Simulation summary

InBP$_2$ (P$\bar{3}$m1) by r2SCAN+SOC -> density of states within about 0.2 eV of the Fermi energy 0.340 states/eV per atom
CsCl-type PtMn by WC (remark: not the ground state; doubtful) -> density of states within about 0.2 eV of the Fermi energy 0.738 states/eV per atom, avg. Fermi velocity v$_F$ 4.075 10⁵ m/s, electron spin polarization in an energy window around E$_F$ -51.59 %
ordered Ta$_{1.5}$Nb$_{1.5}$Si$_2$ (Amm2), -1.6% biaxial strain in the (001) plane by DFT-PBEsol -> density of states within about 0.2 eV of the Fermi energy 0.631 states/eV per atom
blue gold (In$_2$Au) by DFT (LDA) -> density of states within about 0.2 eV of the Fermi energy 0.341 states/eV per atom, shear modulus (VRH average) 22.92 GPa, E$_{Hill}$ 62.70 GPa, elastic modulus C$_{11}$ 104.0 GPa, elastic modulus C$_{12}$ 66.33 GPa, elastic modulus C$_{44}$ 26.13 GPa